DFT results

BEEF-vdW run on Mo₂Ge₃ [C2/m] (remark: doubtful: it includes the strain energy of another functional's geometry) finished: formation enthalpy = 0.12 eV/atom
HSE06 hybrid DFT run on Mg2Cd5STe6 [Cm], neutral Te vacancy (site 1 of 6), 28-atom cell, from the pure elements (remark: doubtful: it includes the strain energy of another functional's geometry) finished: defect formation energy = 3.01 eV
HSE06 hybrid DFT run on AlSc₂Y₃PN₅ [P1], dopants far apart finished: computed largest energy gap near the Fermi level = 1.410 eV, computed energy gap between occupied and unoccupied states = 1.410 eV
HSE03 run on Zn₃Cu₂Sc₂ [C2/m], Al atom occupying a Zn lattice site (Al_Zn) (12-fold site), 1 out of 12 finished: D(E) averaged from about 0.4 eV below to about 0.4 eV above EF = 0.494 states/eV per atom
DFT-LDA run on Sn₄PSe₃ [I4/mmm] (remark: doubtful: it includes the strain energy of another functional's geometry) finished: formation enthalpy = -0.24 eV/atom
DFT (PBEsol) run on Sn₂Zn₃MgO₈ [Imm2], neutral Zn-site vacancy (V_Zn) (6-fold site), 28 atoms per supercell (remark: doubtful: the moment doesn't fit the electron count, so bands are partly filled on this k-mesh) finished: total spin moment per cell = 1.5 μB, highest spin moment of any atom = 0.292 μB
DFT (PBEsol) run on LiAuS2 [C2/m], (100) surface, 10.1 Å film finished: ionisation energy = 5.83 eV
r2SCAN-L run on GaAuSe₂ [I-42m], (101) face, 15.4 Å thick finished: computed band-gap energy = 1.50 eV
DFT (PBEsol) run on Y₃LaAs₄ [Cmmm], neutral antisite Y on the La sublattice (Y_La), 32 atoms per supercell finished: D(E) averaged from about 0.4 eV below to about 0.4 eV above EF = 0.135 states/eV per atom
DFT (PBEsol) run on AgTaS₂ [P6₃/mmc], neutral Ta-site vacancy (V_Ta), 32 atoms per supercell (remark: doubtful: the moment doesn't fit the electron count, so bands are partly filled on this k-mesh) finished: total spin moment per cell = 0.536 μB, highest spin moment of any atom = 0.049 μB
HSE06 hybrid DFT run on Sc2Pt4AlSi3 [P-4m2], In substituting for Si (8-fold site), 1 in 12 finished: ΔE_sub = 0.98 eV
DFT (PBEsol) run on CuCsC₂ [P4₂/mmc], P atom occupying a C lattice site (P_C), 1 out of 16 finished: computed largest energy gap near the Fermi level = 1.232 eV, computed energy gap between occupied and unoccupied states = 0.000 eV